Calculated properties

At the hybrid DFT (HSE06) level, antisite Si on the N sublattice (Si_N) in beta-trisilicon tetranitride (lowest-energy configuration for each charge state) (remark: the supercell may bias an open shell's anisotropy; not checked against measurements) shows a lowest principal value of the force dipole tensor at defect charge q = +2, Fermi level at the top of the valence band (positive when it dilates the crystal) of 3.9 eV, an intermediate principal component of the defect elastic dipole in charge state +2, Fermi energy at the valence-band maximum, positive for a defect that expands the host of 28.7 eV and a largest elastic dipole eigenvalue at charge +2, Fermi energy at the valence-band maximum (positive if the lattice expands) of 35.9 eV.

At the ωB97M-V//PBE0-D3(BJ) level, the gas-phase reaction BBr → B + Br (remark: not checked against measurements) shows a ΔH_diss(298 K) of the bond of 424.0 kJ mol⁻¹, a ΔG_rxn at 298 K and 1 bar of 393 kJ mol⁻¹, a ΔG_rxn at 500 K and 1 bar of 372 kJ mol⁻¹ and a ΔG_rxn at 700 K and 1 bar of 350 kJ mol⁻¹.

According to DFT (LDA), Zn-substituted wurtzite AlN, 12.5% on cation sites, with 4.17% of N sites vacant to compensate (fully relaxed Al42Zn6N46 supercell, one special quasi-random structure) has a v_L along c at constant D of 9.89 km/s.

At the DD-RSH-CAM level, Mo incorporated on the La sublattice (Mo_La) in hexagonal lanthanum(III) oxide (space group P-3m1) (remark: a charge may not be stable) shows a lowest stable defect charge state of -3 e.

At the HSE06 ΔSCF on r2SCAN geometries level, an O atom (neighbours In at 2.08 Å (which has 5 O), In at 2.10 Å (5 O), In at 2.13 Å (6 O); 2.52 Å from the defect) at an O vacancy holding one H (charge +1; as H on metal; the missing O was bonded to 3 In and 1 Zn; nearest metals In at 2.0 Å, In at 2.2 Å, Zn at 2.3 Å, In at 2.4 Å and Zn at 3.2 Å) in amorphous In-Ga-Zn oxide (In:Ga:Zn = 4:1:1) (remark: not checked against measurements; a learned potential made the glass; without the cell's charged background, about 0.2 eV higher per unit of positive charge) shows an O 1s core-level shift (CLS) from the mean O binding energy in the pristine film of 0.38 eV.

At the rev-vdW-DF2 level, the decomposition of surface-bound HCOOH to surface-bound CHOH and oxygen adatom on Rh(211) (remark: this method missed its lab check) shows a transition-state energy relative to the adsorbed reactant of 0.90 eV and a TS energy vs. gas-phase reactant of -0.10 eV.

At the PBEsol on HSE06 geometries level, N on O's site next to a vacancy of Al in alpha-Al2O3 (space group R-3c) (charge -3, spin 1/2, about C1 symmetry, nucleus: Al with 5 O at 1.85 to 2.00 Å and 1 N at 1.89 Å, 1.89 Å from the atom with the most spin) (remark: the isotropic part lacks core polarization) shows an a_iso(²⁷Al) of -27.0 MHz and an axial part b of the aluminum-27 hyperfine interaction (A∥ = A_iso + 2b) of 0.72 MHz.

At the harmonic transition-state theory on r2SCAN+rVV10//rev-vdW-DF2 level, the reaction Ir(C2H4)(Cp)* → Ir(C2H4)* + (Cp)* on Al/Ir-terminated IrAl(110) (remark: the same calculation in rev-vdW-DF2 missed its lab check on barriers) shows a log10 of the forward rate coefficient in s⁻¹ at 200 °C of 4.5, a log10 of the forward rate coefficient in s⁻¹ at 300 °C of 6.0, a log10 of the forward rate coefficient in s⁻¹ at 400 °C of 7.0 and a 300 °C reverse rate constant per site at unit coverages, log10(k/s⁻¹) of 7.4.